| formula | symmetry | method | result |
|---|---|---|---|
| hexagonal Pd₆BeSb₂ (palladium beryllium antimonide) | P-62m, No. 189 | r²SCAN | maximum ρλ over the transport axes 19.7 ×10⁻¹⁶ Ω m² |
| tetragonal Zr-Co-Al compound Zr₄CoAl | P4/mcc, No. 124 | r²SCAN | plasma frequency ω_p 2.15 eV; root mean square (RMS) electron velocity on the Fermi surface 1.84 ×10⁵ m/s; ρ_0 × λ 22.0 ×10⁻¹⁶ Ω m²; minimum plasma frequency 2.03 eV; ω_p,max 2.36 eV; ρ × λ (best axis) 18.9 ×10⁻¹⁶ Ω m² |
| Ra3V2S8 | R-3m | r2SCAN+rVV10 | convex hull distance ΔE_hull 0.0 meV/atom; atomization energy per atom 4.73 eV atom⁻¹; density 4.89 g/cm^3; ΔH_f (incl. SOC) -1.690 eV atom⁻¹ |
| orthorhombic Mg-Cu-Ag compound Mg₆CuAg₅ | Cmmm, No. 65 | r²SCAN | V_zz at the Cu nucleus -0.15 ×10²¹ V/m²; Cu-site field-gradient asymmetry parameter 0.63; size of the Cu NMR quadrupolar coupling C_Q 0.776 MHz; highest Cu NQR frequency 0.413 MHz |